Relaxed structures from a DFT study of interstitial Zn at the Sb core of the 30° Shockley partial in GaSb (F-43m)

They can include metastable forms and reference structures, such as a clean host or a free molecule. Learned potentials proposed many of the starting structures, and made any amorphous part.

The defect in the dipole's cell (Ga288Sb288Zn), relaxed in r2SCAN:
577
Lattice="23.1983 -21.2788 1.0439 21.9976 21.2788 -0.9209 0 0 17.3492" pbc="T T T"
Sb 13.517 10.183 -0.392
Ga 16.044 11.055 -0.251
Ga 31.078 11.079 -0.306
Sb 18.6 6.634 -0.198
Sb 26.132 6.626 -0.164
Ga 21.113 7.509 -0.163
Ga 28.627 7.509 -0.22
Sb 21.087 10.166 -0.176
Sb 28.595 10.163 -0.223
Ga 23.595 11.047 -0.169
Sb 16.071 13.719 -0.22
Ga 26.102 14.591 -0.158
Ga 18.665 3.977 -0.126
Ga 26.203 3.973 -0.106
Sb 23.6 13.705 -0.13
Ga 18.595 14.595 -0.143
Sb 26.135 17.249 -0.08
Sb 18.659 17.252 -0.054
Ga 23.834 0.433 0.047
Ga 21.18 18.152 -0.025
Sb 13.865 -0.477 0.116
Ga 16.375 0.467 0.114
Ga 14.031 -3.141 0.278
Ga 29.066 -3.096 0.262
Sb 34.228 -3.877 0.432
Ga 11.576 -6.731 0.544
Ga 34.211 -6.563 0.532
Sb 11.566 -4.077 0.543
Sb 9.069 -7.562 0.652
Ga 6.636 -3.14 0.779
Ga 36.774 -3.037 0.929
Sb 6.772 -0.47 0.945
Ga 11.063 -0.623 0.967
Ga 4.31 0.464 1.046
Sb 44.588 -0.46 1.181
Ga 42.115 0.446 1.246
Sb 4.575 3.117 1.303
Sb 36.933 -0.392 1.407
Ga 7.118 3.998 1.371
Sb 7.182 6.658 1.471
Ga 37.317 4.053 1.623
Sb 37.355 6.691 1.658
Ga 9.72 7.502 1.68
Ga 12.256 11.099 1.749
Sb 12.323 3.046 1.798
Sb 34.831 3.219 1.826
Ga 32.361 7.565 1.799
Sb 32.342 10.204 1.829
Ga 14.831 3.979 1.947
Sb 14.806 6.639 1.863
Sb 29.887 6.635 1.938
Sb 17.311 10.177 1.933
Ga 29.948 3.979 2.005
Sb 22.374 6.624 2.014
Ga 17.326 7.517 1.956
Ga 24.876 7.504 2.006
Sb 24.843 10.158 1.996
Ga 27.342 11.038 1.956
Ga 19.828 11.053 1.989
Sb 19.842 13.712 2.029
Sb 27.333 13.69 1.997
Ga 22.353 14.597 2.048
Sb 32.52 -0.437 2.13
Sb 19.941 3.091 2.064
Sb 27.464 3.088 2.065
Ga 22.443 3.971 2.075
Sb 22.405 17.255 2.136
Ga 24.912 18.157 2.116
Sb 25.133 -0.455 2.207
Ga 20.098 0.441 2.226
Ga 27.624 0.434 2.165
Ga 22.765 -17.268 2.348
Sb 17.612 -0.454 2.289
Sb 20.262 -18.168 2.382
Sb 22.834 -14.612 2.428
Ga 25.343 -13.724 2.438
Ga 22.832 -6.642 2.438
Sb 22.772 -3.988 2.367
Ga 17.749 -3.108 2.389
Ga 25.274 -3.106 2.371
Ga 17.849 -13.712 2.494
Sb 17.855 -11.062 2.519
Sb 25.369 -11.067 2.47
Ga 20.353 -10.178 2.472
Ga 27.885 -10.186 2.516
Sb 20.331 -7.525 2.454
Sb 27.878 -7.528 2.49
Ga 15.318 -6.66 2.527
Sb 15.264 -4.005 2.47
Sb 30.353 -3.979 2.474
Ga 32.863 -3.054 2.528
Zn 12.811 0.56 2.454
Ga 12.85 -10.221 2.649
Ga 30.393 -6.639 2.571
Sb 32.942 -11.096 2.678
Sb 12.838 -7.578 2.686
Sb 35.477 -7.5 2.737
Ga 34.809 0.706 2.66
Ga 7.827 -6.711 2.85
Ga 10.306 -3.217 2.781
Sb 7.823 -4.067 2.923
Ga 38.01 -6.653 2.981
Sb 38.065 -3.993 3.071
Ga 8.015 0.458 3.122
Ga 40.613 -3.128 3.167
Sb 3.066 -0.452 3.204
Ga 0.587 0.453 3.27
Sb 40.886 -0.474 3.4
Sb 10.403 -0.611 3.48
Ga 38.42 0.391 3.504
Sb 8.394 3.084 3.54
Sb 38.538 3.081 3.733
Ga 36.112 7.56 3.844
Ga 10.978 3.886 3.895
Sb 10.985 6.577 3.887
Sb 13.514 10.181 3.948
Ga 33.626 4.171 3.986
Sb 33.59 6.778 3.98
Ga 13.506 7.502 4.003
Ga 31.092 11.044 4.028
Sb 16.15 3.074 4.149
Sb 18.599 6.629 4.139
Ga 28.634 7.512 4.113
Sb 28.597 10.161 4.113
Ga 16.038 11.06 4.089
Sb 16.06 13.727 4.122
Sb 31.209 3.091 4.157
Ga 18.658 3.973 4.21
Ga 26.204 3.967 4.228
Sb 26.14 6.622 4.171
Ga 21.11 7.508 4.175
Sb 21.086 10.164 4.16
Ga 23.593 11.047 4.168
Sb 23.599 13.704 4.206
Ga 18.584 14.597 4.201
Ga 26.1 14.592 4.181
Ga 31.278 0.409 4.308
Sb 23.713 3.085 4.253
Sb 26.139 17.25 4.261
Sb 18.639 17.255 4.297
Ga 21.159 18.153 4.319
Sb 21.393 -0.451 4.388
Sb 28.809 -0.456 4.388
Ga 23.879 0.434 4.367
Sb 23.997 -18.162 4.51
Ga 26.518 -17.262 4.522
Ga 21.51 -3.103 4.524
Ga 16.378 0.431 4.469
Ga 19.02 -17.275 4.57
Sb 19.084 -14.618 4.642
Sb 26.595 -14.605 4.609
Ga 21.583 -13.726 4.605
Sb 21.601 -11.069 4.636
Ga 24.106 -10.184 4.635
Sb 24.091 -7.529 4.615
Ga 26.6 -6.65 4.643
Ga 19.078 -6.646 4.624
Sb 19.019 -3.994 4.556
Sb 26.545 -3.996 4.563
Ga 29.051 -3.1 4.605
Sb 13.919 -0.503 4.554
Ga 29.119 -13.724 4.676
Sb 29.156 -11.059 4.699
Ga 16.606 -10.185 4.697
Sb 16.586 -7.536 4.683
Ga 14.031 -3.146 4.661
Sb 14.119 -11.086 4.79
Ga 31.682 -10.178 4.819
Sb 31.697 -7.501 4.765
Sb 34.245 -3.879 4.766
Ga 11.584 -6.743 4.886
Ga 34.218 -6.565 4.866
Sb 11.579 -4.106 4.903
Sb 9.081 -7.591 4.991
Ga 6.636 -3.123 5.129
Ga 36.815 -3.081 5.245
Ga 34.896 0.7 5.172
Sb 6.769 -0.452 5.283
Ga 4.307 0.468 5.39
Sb 44.517 -0.456 5.547
Ga 42.036 0.446 5.63
Sb 4.572 3.121 5.641
Sb 37.178 -0.462 5.69
Ga 7.119 3.995 5.702
Sb 7.18 6.655 5.808
Ga 37.344 4.056 5.916
Sb 37.365 6.692 5.988
Ga 9.716 7.505 6.015
Sb 34.873 3.197 6.075
Ga 12.253 11.102 6.087
Sb 12.317 3.01 6.151
Sb 14.797 6.611 6.197
Ga 32.354 7.568 6.186
Sb 32.343 10.202 6.191
Ga 14.842 3.941 6.277
Ga 29.938 3.981 6.304
Sb 22.379 6.626 6.348
Sb 29.881 6.635 6.277
Ga 17.318 7.503 6.289
Ga 24.88 7.503 6.338
Sb 17.306 10.165 6.266
Sb 24.842 10.155 6.331
Ga 19.824 11.043 6.325
Ga 27.341 11.031 6.293
Sb 27.328 13.681 6.333
Sb 32.745 -0.378 6.412
Sb 19.953 3.092 6.396
Sb 27.456 3.086 6.405
Ga 22.451 3.973 6.411
Sb 19.841 13.701 6.362
Ga 22.35 14.591 6.383
Ga 24.901 18.154 6.446
Ga 27.577 0.433 6.546
Sb 22.399 17.248 6.467
Sb 17.706 -0.461 6.592
Sb 25.102 -0.458 6.571
Ga 20.168 0.446 6.553
Sb 20.245 -18.167 6.726
Ga 22.752 -17.265 6.691
Sb 22.77 -3.991 6.708
Ga 17.776 -3.114 6.725
Ga 25.27 -3.109 6.711
Ga 12.602 0.399 6.705
Sb 22.826 -14.609 6.769
Ga 17.856 -13.709 6.825
Ga 25.337 -13.717 6.778
Sb 25.369 -11.059 6.808
Ga 20.354 -10.179 6.811
Sb 20.331 -7.527 6.796
Sb 27.886 -7.516 6.827
Ga 22.83 -6.644 6.778
Sb 15.302 -4.034 6.806
Sb 30.375 -3.956 6.806
Ga 32.89 -3.014 6.85
Sb 17.858 -11.061 6.856
Ga 27.885 -10.177 6.856
Ga 15.338 -6.684 6.867
Ga 30.405 -6.621 6.904
Sb 32.94 -11.095 7.016
Ga 12.863 -10.263 6.98
Sb 12.869 -7.634 6.995
Sb 35.471 -7.498 7.079
Ga 10.32 -3.281 7.119
Ga 7.821 -6.725 7.175
Ga 38.001 -6.649 7.332
Sb 7.821 -4.084 7.259
Sb 38.043 -3.986 7.438
Ga 40.586 -3.115 7.518
Sb 3.044 -0.455 7.522
Ga 7.934 0.473 7.502
Ga 0.586 0.46 7.587
Sb 10.302 -0.677 7.692
Sb 40.763 -0.451 7.793
Ga 38.277 0.484 7.941
Sb 8.39 3.088 7.88
Sb 38.507 3.144 8.088
Ga 10.979 3.889 8.239
Sb 10.984 6.577 8.219
Ga 36.117 7.539 8.187
Ga 33.64 4.003 8.299
Sb 33.626 6.658 8.307
Ga 13.508 7.5 8.333
Sb 13.515 10.178 8.281
Ga 16.041 11.052 8.423
Ga 31.077 11.063 8.365
Sb 16.174 3.085 8.482
Sb 31.173 3.117 8.484
Ga 18.677 3.982 8.542
Sb 18.607 6.636 8.473
Sb 26.132 6.624 8.51
Ga 21.117 7.511 8.51
Ga 28.626 7.502 8.454
Sb 21.087 10.166 8.498
Sb 28.594 10.154 8.45
Ga 23.594 11.046 8.505
Sb 16.067 13.716 8.454
Sb 23.593 13.702 8.544
Ga 18.59 14.593 8.531
Ga 26.093 14.588 8.513
Ga 31.401 0.475 8.556
Sb 23.713 3.085 8.594
Ga 26.205 3.972 8.568
Sb 26.12 17.244 8.592
Sb 18.65 17.25 8.621
Sb 28.908 -0.447 8.69
Ga 16.473 0.449 8.732
Ga 23.858 0.434 8.729
Ga 21.168 18.151 8.652
Sb 23.998 -18.158 8.844
Sb 14.03 -0.49 8.785
Sb 21.38 -0.453 8.752
Ga 19.014 -17.269 8.916
Ga 26.517 -17.254 8.857
Sb 26.593 -14.6 8.945
Ga 21.578 -13.723 8.947
Sb 19.023 -3.999 8.902
Sb 26.553 -3.985 8.9
Ga 21.512 -3.106 8.868
Ga 29.064 -3.096 8.937
Sb 19.077 -14.612 8.985
Ga 29.119 -13.727 9.013
Sb 21.601 -11.066 8.977
Sb 29.154 -11.061 9.037
Ga 16.602 -10.202 9.04
Ga 24.107 -10.18 8.974
Sb 16.586 -7.552 9.032
Sb 24.096 -7.523 8.954
Ga 19.076 -6.652 8.968
Ga 26.606 -6.642 8.98
Ga 14.045 -3.152 8.967
Sb 14.112 -11.099 9.143
Sb 31.691 -7.498 9.104
Sb 34.227 -3.875 9.107
Ga 31.679 -10.175 9.156
Ga 11.614 -6.836 9.181
Ga 34.21 -6.561 9.207
Sb 11.634 -4.223 9.172
Sb 9.081 -7.584 9.318
Ga 6.61 -3.131 9.447
Ga 36.773 -3.036 9.604
Sb 6.65 -0.454 9.614
Ga 4.212 0.483 9.727
Sb 44.559 -0.461 9.87
Ga 42.094 0.447 9.929
Sb 4.563 3.125 9.978
Ga 7.121 3.988 10.044
Sb 36.937 -0.391 10.084
Sb 7.178 6.651 10.148
Ga 37.317 4.053 10.305
Sb 37.355 6.69 10.347
Ga 9.716 7.503 10.349
Ga 12.255 11.099 10.421
Sb 12.364 3.05 10.474
Sb 34.831 3.219 10.503
Sb 14.813 6.636 10.528
Ga 32.361 7.56 10.474
Sb 32.344 10.198 10.503
Sb 10.367 -0.678 10.647
Ga 14.872 3.977 10.607
Sb 29.887 6.632 10.613
Ga 17.332 7.518 10.625
Sb 17.312 10.176 10.606
Ga 27.343 11.036 10.626
Sb 19.949 3.092 10.735
Sb 27.463 3.087 10.741
Ga 22.449 3.973 10.749
Ga 29.947 3.977 10.681
Sb 22.377 6.626 10.687
Ga 24.878 7.505 10.68
Sb 24.844 10.158 10.669
Ga 19.828 11.053 10.663
Sb 19.84 13.71 10.703
Sb 27.334 13.688 10.661
Ga 22.35 14.595 10.722
Sb 32.52 -0.435 10.806
Ga 27.624 0.434 10.849
Sb 22.397 17.252 10.81
Ga 24.902 18.152 10.785
Sb 17.652 -0.454 10.943
Sb 25.133 -0.454 10.898
Ga 12.736 0.44 10.87
Ga 20.127 0.445 10.906
Ga 22.756 -17.263 11.026
Sb 22.775 -3.988 11.049
Sb 20.254 -18.167 11.059
Sb 22.828 -14.609 11.106
Ga 25.337 -13.719 11.116
Sb 25.366 -11.063 11.147
Sb 20.333 -7.526 11.138
Ga 22.834 -6.642 11.118
Sb 15.29 -4.024 11.136
Sb 30.352 -3.977 11.15
Ga 17.767 -3.109 11.062
Ga 25.276 -3.106 11.051
Ga 17.85 -13.714 11.173
Sb 17.857 -11.066 11.201
Ga 20.353 -10.179 11.152
Ga 27.881 -10.182 11.193
Sb 27.876 -7.524 11.166
Ga 15.327 -6.676 11.202
Ga 30.392 -6.636 11.246
Ga 32.862 -3.052 11.203
Ga 12.858 -10.244 11.332
Ga 10.337 -3.265 11.267
Ga 34.81 0.706 11.336
Sb 32.94 -11.095 11.35
Sb 12.852 -7.608 11.358
Sb 35.476 -7.5 11.411
Ga 7.828 -6.713 11.504
Sb 7.842 -4.07 11.562
Ga 38.009 -6.654 11.656
Sb 38.063 -3.993 11.746
Ga 8.115 0.45 11.666
Ga 40.611 -3.129 11.846
Sb 3.028 -0.458 11.887
Ga 0.559 0.458 11.958
Sb 40.882 -0.476 12.087
Ga 38.418 0.389 12.188
Sb 8.436 3.069 12.197
Sb 38.538 3.079 12.414
Sb 10.994 6.587 12.55
Ga 36.109 7.571 12.533
Ga 11.002 3.9 12.561
Sb 13.518 10.184 12.619
Ga 33.626 4.173 12.663
Sb 33.589 6.781 12.658
Ga 13.517 7.506 12.669
Ga 31.094 11.05 12.697
Sb 16.161 3.095 12.821
Sb 31.209 3.093 12.834
Sb 18.603 6.634 12.811
Sb 26.14 6.623 12.846
Ga 21.114 7.511 12.848
Ga 28.634 7.515 12.788
Sb 21.089 10.167 12.834
Sb 28.598 10.166 12.785
Ga 23.596 11.049 12.841
Ga 16.042 11.063 12.762
Sb 16.062 13.729 12.797
Ga 26.107 14.593 12.846
Sb 23.711 3.087 12.931
Ga 18.672 3.979 12.882
Ga 26.203 3.968 12.905
Sb 23.604 13.707 12.878
Ga 18.587 14.597 12.877
Sb 26.15 17.252 12.921
Ga 31.28 0.411 12.987
Sb 18.642 17.255 12.974
Ga 21.162 18.152 12.997
Sb 13.885 -0.488 13.085
Sb 28.811 -0.455 13.068
Sb 21.374 -0.448 13.088
Ga 23.866 0.436 13.057
Ga 16.356 0.451 13.068
Sb 23.993 -18.159 13.184
Ga 19.018 -17.275 13.25
Ga 26.515 -17.258 13.197
Sb 19.018 -3.988 13.239
Sb 26.546 -3.995 13.242
Ga 21.51 -3.101 13.205
Sb 19.084 -14.618 13.322
Sb 26.592 -14.602 13.285
Ga 21.582 -13.726 13.285
Ga 29.117 -13.723 13.349
Sb 21.601 -11.069 13.316
Ga 24.106 -10.183 13.314
Sb 24.092 -7.528 13.295
Ga 19.074 -6.642 13.306
Ga 26.601 -6.649 13.32
Ga 14.025 -3.141 13.291
Ga 29.052 -3.099 13.283
Sb 29.155 -11.059 13.373
Ga 16.605 -10.185 13.377
Sb 16.583 -7.537 13.366
Sb 31.697 -7.5 13.439
Sb 34.245 -3.88 13.441
Sb 14.112 -11.071 13.49
Ga 31.681 -10.177 13.492
Ga 11.567 -6.695 13.505
Ga 34.218 -6.565 13.54
Sb 11.551 -4.04 13.476
Sb 9.079 -7.581 13.65
Ga 6.654 -3.133 13.769
Ga 34.896 0.7 13.849
Ga 36.814 -3.082 13.921
Sb 6.864 -0.462 13.866
Ga 4.374 0.462 14.003
Sb 44.52 -0.459 14.24
Ga 42.038 0.445 14.317
Sb 4.588 3.115 14.302
Sb 37.175 -0.465 14.37
Ga 7.136 3.982 14.359
Sb 7.189 6.647 14.471
Ga 37.343 4.058 14.594
Sb 37.365 6.694 14.669
Ga 9.721 7.506 14.682
Sb 12.338 3.071 14.818
Sb 34.873 3.198 14.751
Ga 12.256 11.101 14.76
Ga 14.86 3.976 14.949
Sb 14.808 6.637 14.871
Ga 32.354 7.58 14.861
Sb 17.313 10.175 14.941
Sb 32.338 10.218 14.867
Ga 29.939 3.987 14.98
Sb 22.375 6.624 15.024
Sb 29.881 6.643 14.953
Ga 17.329 7.516 14.964
Ga 24.877 7.502 15.013
Sb 24.842 10.156 15.006
Ga 19.831 11.05 15
Ga 27.341 11.033 14.967
Sb 19.85 13.707 15.037
Sb 27.328 13.684 15.004
Sb 32.747 -0.379 15.088
Sb 19.941 3.092 15.075
Sb 27.457 3.09 15.081
Ga 22.445 3.969 15.089
Ga 22.361 14.596 15.057
Sb 22.418 17.253 15.14
Ga 24.926 18.158 15.114
Ga 20.086 0.442 15.234
Ga 27.577 0.436 15.224
Ga 12.677 0.462 15.216
Sb 25.1 -0.457 15.251
Sb 17.586 -0.448 15.273
Sb 20.248 -18.168 15.402
Ga 22.755 -17.267 15.368
Sb 22.828 -14.611 15.446
Sb 22.768 -3.989 15.387
Ga 17.753 -3.102 15.396
Ga 25.269 -3.108 15.389
Ga 17.856 -13.707 15.503
Ga 25.339 -13.719 15.456
Sb 17.857 -11.059 15.536
Sb 25.371 -11.061 15.484
Ga 20.353 -10.177 15.488
Ga 27.887 -10.177 15.53
Sb 20.329 -7.525 15.474
Sb 27.888 -7.517 15.502
Ga 15.317 -6.669 15.535
Ga 22.83 -6.642 15.455
Sb 15.276 -4.018 15.461
Sb 30.377 -3.958 15.481
Ga 32.891 -3.015 15.525
Ga 30.407 -6.623 15.58
Sb 32.942 -11.094 15.686
Ga 12.84 -10.191 15.661
Sb 12.819 -7.54 15.674
Ga 10.312 -3.303 15.711
Sb 35.472 -7.499 15.753
Ga 7.822 -6.725 15.841
Sb 10.322 -0.642 15.842
Sb 7.815 -4.083 15.918
Ga 38.003 -6.65 16.007
Sb 38.045 -3.987 16.113
Ga 7.947 0.501 16.128
Ga 40.588 -3.116 16.194
Sb 3.128 -0.452 16.176
Ga 0.646 0.452 16.253
Sb 40.763 -0.453 16.473
Ga 38.277 0.482 16.618
Sb 8.4 3.105 16.552
Sb 38.51 3.14 16.761
Ga 10.987 3.905 16.923
Sb 10.984 6.589 16.889
Ga 36.11 7.559 16.855
Ga 33.64 4.008 16.973
Sb 33.625 6.664 16.981
Ga 13.51 7.505 17.012
Ga 31.404 0.477 17.229
Sb 16.147 3.102 17.172
Sb 31.174 3.12 17.158
Sb 23.709 3.086 17.27
Sb 21.346 -0.452 17.417
Sb 28.913 -0.447 17.362
Sb 24.012 -18.163 17.514
Ga 26.531 -17.266 17.527
Ga 21.497 -3.103 17.54
Ga 19.017 -17.27 17.591
Sb 26.602 -14.608 17.616
Ga 21.581 -13.724 17.622
Ga 24.11 -10.181 17.649
Sb 24.098 -7.525 17.628
Ga 19.064 -6.645 17.638
Sb 19.003 -3.99 17.573
Sb 26.556 -3.987 17.574
Sb 19.08 -14.613 17.659
Ga 29.127 -13.732 17.679
Sb 21.604 -11.067 17.651
Sb 29.158 -11.066 17.708
Ga 16.596 -10.188 17.713
Sb 16.57 -7.536 17.701
Ga 26.608 -6.643 17.654
Sb 14.099 -11.071 17.807
Ga 31.682 -10.18 17.83
Sb 31.693 -7.502 17.779
